With ωB97M-V//r²SCAN+rVV10, we obtain for benzotriazole adsorbed on a-SiO2 (4.1 OH/nm²) (1.45 nm² surface unit cell) (remark: not checked against measurements; one patch of a glass that a learned potential made; the slab has a lower form) an adsorption energy of the intact molecule, negative when bound of -1.43 eV.